compound & space group & functional & remark & result \\
\hline
ordered Mg$_{0.25}$Zn$_{0.75}$Se$_{0.25}$Te$_{0.75}$ & R3m & r2SCAN meta-GGA & without LO-TO splitting & top optical phonon 268 cm-1 \\
Pd$_{7}$Zn & Fm$\bar{3}$m & MS0 & - & volume 14.4 Å³/atom \\